At the PET-OMat-S (machine-learned potential) level, FeRu (R-3m) (remark: not the ground state) shows an energy of formation of 0.17 eV/atom.
At the DFT-PBEsol level, MnFeCo3Ni3 (Pmm2) shows an energy of formation of -0.01 eV/atom.